Formula, Case, Method, Remark, "ε(+1/0) − E_VBM, a-Si₃N₄ [eV]"
a regular N atom (as a self-trapping site) near the interface of SiO2 on Si3N4, "6.2 Å into the amorphous Si3N4 from interface 2, at a site bonded to 3 Si", HISS, one site in one model; the glass itself may hold the carrier; the carrier is trapped on other atoms nearby; the same calculation in HSE06 missed its lab check, 0.32